Calculated properties

compound  system  functional  remark  result
lanthanum-doped HfO2, monoclinic P21/c polymorph, 6.25% cation-site substitution, 1.56% of O sites vacant as compensation  coherent with the (001) plane of the polar phase at 0% biaxial strain, in its own most stable orientation, one SQS supercell (Hf30La2O63)  DFT-PBEsol  not checked against measurements  mean static relative permittivity at constant strain 19.0; zero-frequency out-of-plane permittivity, strain-clamped, with the long axis along the film normal and an in-plane twofold axis 16.2; average high-frequency dielectric constant ε_∞ 4.97; smallest eigenvalue of the static ε_r tensor at zero strain change 15.9; middle eigenvalue of the static dielectric tensor at fixed strain 20.3; largest principal static dielectric constant at fixed strain 20.8
perovskite-phase CaTiO3 with La occupying 1 of the Ca sites and Sc occupying 1 of the Ti sites in 8 formula units  single SQS realization, relaxed to zero stress then held at constant strain, P1 symmetry, a ≤ b ≤ c in the pseudocubic frame, monodomain state at 0 K  r2SCAN+rVV10 with PBEsol's Born charges and ε∞  this method missed its lab check; the perovskite cell's tilts and polarity may come from its cation order; a very soft mode makes the permittivity uncertain along one axis; functionals disagree on how polar it is; the cell is polar, so this may be a frozen ferroelectric's response; r2SCAN+rVV10 overestimates undoped CaTiO3's permittivity  directionally averaged static relative permittivity ε_r 321; static ε_r (E ∥ a) 640; static κ along the b axis 185; static k value in the c direction 136